Ag2ZnSnS4 (Pmn21); PET-MAD-S 1.6 (machine-learned potential); volume 23.0 Å³/atom
BiSbTe3 (Cc); PBEsol; computed band gap 0.21 eV